When MgCdPbZnSe4 (space group I-4) (+1% uniaxial strain along [110]) is calculated with PET-OMAD-S (machine-learned potential), the strain energy Es is 0.122 meV/atom and the tension-positive uniaxial stress is 0.097 GPa. When rhombohedral graphite (C) (space group R-3m) (-2% uniaxial strain along [11-20]) is calculated with GFN1-xTB (tight binding), the strain energy Es is 11.85 meV/atom and the tension-positive uniaxial stress is -22.45 GPa. We ran HSE06+D3(BJ) on ZrTiTe4 (space group P2/m) (-1.2% biaxial strain in the (100) plane) and found that its strain energy Es is 2.855 meV/atom and its mean in-plane stress σ∥ (positive = tensile) is -1.462 GPa. When BaMg5P4 (space group P-3m1) (+2.25% uniaxial strain along [1-100]) is calculated with PBEsol, the strain energy Es is 2.348 meV/atom and the tension-positive uniaxial stress is 1.534 GPa. When 2H-S2W (space group P6_3/mmc, no. 194) (+1.5% uniaxial deformation along [11-20]) is calculated with r²SCAN+rVV10, the strain energy Es is 2.909 meV/atom and the tension-positive uniaxial stress is 3.430 GPa. When BaCaO4Sr2 (space group Cmmm, no. 65) ((001)-plane biaxial strain: -2.4%) is calculated with PBEsol, the strain energy Es is 11.34 meV/atom and the mean in-plane stress σ∥ (positive = tensile) is -4.598 GPa. When chalcopyrite CuInSe2 ((110)-plane biaxial strain: +2.4%) is calculated with N12, the strain energy Es is 8.187 meV/atom and the mean in-plane stress σ∥ (positive = tensile) is 2.352 GPa. When Cu2LaLuO2Se2 (space group P4mm, no. 99) ((100)-plane biaxial strain: -1%) is calculated with MACE-MPA-0 (machine-learned potential), the strain energy Es is 1.356 meV/atom and the mean in-plane stress σ∥ (positive = tensile) is -1.233 GPa.